Computed values

Tris(acetylacetonato)ruthenium adsorbed on amorphous Si3N4 with 4.3 NH2 and 4.3 NH per nm² (2.33 nm² cell, gas at 10 Pa) was studied in transition-state theory on optB88-vdW//r2SCAN+rVV10 (remark: not checked against measurements; one patch of a glass that a learned potential made; the slab has a lower form), where its log10 θ$_{eq}$ of the intact molecule at 250 °C, neglecting reactions equals -4.2. Within transition-state theory on r2SCAN+rVV10, tricarbonyl(1,3-cyclohexadiene)ruthenium adsorbed on a full inhibitor layer of bis(dimethylamino)dimethylsilane (bound by SiMe2(NMe2)2 + H* → SiC4H12N* + C2H7N; 0.7 per nm²) on methylated amorphous SiO$_2$ with 2.8 Si-CH$_3$/nm² and 1.4 OH/nm² (model of SiOCH) (10 Pa gas pressure, 1.45 nm² cell) (remark: not checked against measurements; one patch of a glass that a learned potential made; the slab may have a lower form; with estimated vibrations) is found to have a log10 θ$_{eq}$ of the intact molecule at 250 °C, neglecting reactions of -8.9. Within transition-state theory on r2SCAN+rVV10, tetrakis(dimethylamido)hafnium adsorbed on a full inhibitor layer of N,N-dimethylaniline (bound by PhNMe2 → C8H10N* + ½ H2; 1.9 per nm²), less one molecule per cell, on bare Ru(0001) (1.57 nm² cell, gas at 10 Pa) (remark: not checked against measurements; with estimated vibrations) is found to have a log10 θ$_{eq}$ of the intact molecule at 250 °C, neglecting reactions of 0.0. Mo(CO)6 adsorbed on a full inhibitor layer of acetic acid (bound by AcOH → C2H3O2* + ½ H2; 7.4 per nm²) on bare W(110) (1.48 nm² cell, gas at 10 Pa) was studied in transition-state theory on optB88-vdW//r2SCAN+rVV10 (remark: not checked against measurements; with estimated vibrations), where its log10 θ$_{eq}$ of the intact molecule at 250 °C, neglecting reactions equals -8.8. Benzaldehyde adsorbed on amorphous Al$_2$O$_3$ with 7.2×10¹⁴ OH/cm² (10 Pa gas pressure, 1.11 nm² cell) was studied in transition-state theory on r2SCAN+rVV10 (remark: not checked against measurements; one patch of a glass that a learned potential made; the slab has a lower form), where its log10 θ$_{eq}$ of the intact molecule at 250 °C, neglecting reactions equals -3.0.